DFT results

Within r²SCAN, the (001) surface of CuPt2S4 in P2/m (ending in half a plane of Pt over Cu, from the bulk band edges) is found to have an ionisation energy of 5.02 eV. Within r2SCAN+U, LiMnFeF6 (10-10) in P321 (terminated by a half layer of F, with a half layer of F and F beneath, from the bulk band edges) is found to have an ionisation energy of 7.53 eV. Within r²SCAN, wurtz-stannite AgCd2GaS4 (110) (Ag-terminated, with S beneath, from the bulk band edges) is found to have an ionisation energy of 6.08 eV. Within HSE06, Ca4MgS5 (010) in Immm (Ca4MgS5-terminated, with Ca4MgS5 beneath, from the bulk band edges) is found to have an ionisation energy of 5.39 eV. Within r²SCAN, La2WO6 (100) in Pmn2_1 (terminated by 2 O, with O, La and W beneath, from the bulk band edges) is found to have an ionisation energy of 6.28 eV. Within r2SCAN+rVV10, the (100) surface of C6H8ClCuN2 in C2/c (ending in H2Cl over 2 C, from the bulk band edges) is found to have an ionisation energy of 5.48 eV. Within r2SCAN+rVV10, Cu(O2)F3 (001) in P2/m (F-terminated, with CuF beneath, from the bulk band edges) is found to have an ionisation energy of 8.64 eV. Within HSE06, the (100) surface of Na2Zn2Si2O7 in Ama2 (ending in half a plane of Na over O, from the bulk band edges) is found to have an ionisation energy of 6.85 eV. Within HSE06, NbN (001) in I4_1md (Nb-terminated, with N beneath, from the bulk band edges) is found to have an ionisation energy of 5.24 eV. Sc2V4O9 (010) in P2/c (terminated by 3 O, with 4 O beneath, from the bulk band edges) was studied in r2SCAN+U, where its ionisation energy equals 5.25 eV. Within HSE06, the (0001) surface of GeAs2Se4 in R-3m (ending in Se over As, from the bulk band edges) is found to have an ionisation energy of 5.23 eV. Within r2SCAN+rVV10, the (001) surface of Ba4WN4Cl2 in P21/m (ending in Ba over Cl, from the bulk band edges) is found to have an ionisation energy of 2.99 eV.